Calculated properties

Crystal; System; Theory; Remark; Bulk energy of the corresponding polymorph with respect to rutile (P42/mnm) [meV per cation]
freestanding (001)-oriented film of GeO2 in the α-PbO2 structure (Pbcn, 2 cation layers thick); bare slab, Miller indices for a 4.3 × 5.3 × 4.8 Å cell; PBEsol on r2SCAN+rVV10 geometries; not checked against measurements; 98.0
freestanding (001)-oriented film of SnO2 in the α-PbO2 structure (Pbcn, 4 cation layers thick); bare slab, Miller indices for a 4.7 × 5.7 × 5.2 Å cell; r2SCAN+rVV10; not checked against measurements; 41.3
freestanding (010) film of orthorhombic TiO2 (brookite, space group Pbca) with a thickness of 2 cation layers; bare slab, Miller indices for a 9.2 × 5.4 × 5.1 Å cell; PBEsol on r2SCAN+rVV10 geometries; "not checked against measurements; these methods wrongly put other TiO2 phases below rutile"; -41.9